Compound	Space group	System	Functional	Remark	Result
Cd2ZnSe3	I-4m2, No. 119	at 3 GPa	vdW-DF3-opt1	-	volume 25 Å³/atom
TiNb4	R-3m	-	HSE06	-	lowest optical phonon at the zone centre (negative if imaginary) 105.2 cm⁻¹
CaPbTi2O6	Pmm2, No. 25	-	LC-ωPBE	-	computed band gap 9.2 eV
Y2Mn2CoCuGe4	C222	-	r2SCAN+rVV10	doubtful	spin polarisation near the Fermi level 1.29 %
MnAgZnIn	P4mm	-	HSE06	-	volume 18 Å³/atom
Cs2PbZn2Se3S	Cm, No. 8	-	r2SCAN+rVV10	-	computed band gap 1.7 eV
MnRh2Al3	P4/mmm, No. 123	on the lattice of MnCo2Al3	AM05	-	net moment 0.2 μB/atom
CrSnO2	P63/mmc	+1.5% biaxial strain in the (11-20) plane, other dimensions held	LDA	-	largest spin moment on one atom 3.053 μB
In5GaAs2P2Sb2	C2, No. 5	-	HSE06	-	hole mass (harmonic mean over directions) 0.096 m_e; energy of mixing from In5GaP4Sb2 and In5GaAs4Sb2 in the C222 structure 0.347 meV/atom
Sc2AlN3	Immm, No. 71	+1.2% uniaxial strain along [010]	DD-RSH-CAM	-	computed band gap 1.8 eV
RuSn2	I4/mcm, No. 140	+1% biaxial strain in the (110) plane	HISS	-	computed band gap 0.0 eV
NbRhGe	F-43m, No. 216	-	PBEsol	-	elastic constant C44 92.65 GPa; Poisson's ratio (Hill average) 0.327; longitudinal speed of sound in a polycrystal 5.825 km/s; transverse speed of sound in a polycrystal 2.951 km/s; elastic Debye temperature 381.9 K
Be2ZnCdS4	Pm, No. 6	-	optPBE-vdW	-	energy of formation -1.0 eV/atom
Ag2CoAl3	P4/mmm	-	r2SCAN	-	energy of formation -0.2 eV/atom
TiIr	Cmmm, No. 65	-1.5% biaxial strain in the (001) plane	LDA	-	density of states within about 0.2 eV of the Fermi level 0.793 states/eV per atom; mean Fermi velocity 3.711 10⁵ m/s
Cs2Ag2ThS4	C2/m, No. 12	-	PET-OMat-S (machine-learned potential)	-	energy of formation -1.2 eV/atom